Computed values

| Formula | Symmetry | Theory | Lattice constant a [angstrom] | b [angstrom] | Lattice parameter c [angstrom] | Conventional unit-cell parameter β [deg] |
|---|---|---|---|---|---|---|
| AlMnSr3O6 | C2/c, No. 15 | PBE+U | 8.608 | 9.737 | 7.335 | 93.00 |